Formula & Symmetry & Method & Calculated band gap [eV] \\
\hline
ZnIn2Cl4 & C2/m & r2SCAN meta-GGA & 2.56 \\